Calculated properties

According to HSE06@PBE, a sheet of InS (on the lattice of InSe) has a computed electronic band gap of 2.00 eV.
At the PBE+D3(BJ) level, ordered HfS1.5Se0.5 (P3m1, #156) shows a computed electronic band gap of 0.50 eV.
According to PBE, PtHgO2 (P21/c) has a computed electronic band gap of 0.40 eV.
At the r²SCAN+rVV10 level, ordered AlP0.25As0.75 (Amm2, #38) (+1.8% shear strain between [001] and [010]) shows a computed electronic band gap of 1.53 eV.
At the PBEsol level, ScLiSe2 (Pna21, #33) (on the lattice of LiInSe2) shows a computed electronic band gap of 2.57 eV.
According to HSE06@PBE, Al5BN6 (R3, #146) (+2.4% uniaxial strain along [0001]) has a computed electronic band gap of 5.72 eV.
At the r2SCAN level, Ca2FeMoBi4 (P-4m2) (at 6 GPa) shows a computed electronic band gap of 0.00 eV.
At the PBE0@PBE level, MgPbS2 (R3m, #160) (at 3 GPa) shows a computed electronic band gap of 2.40 eV.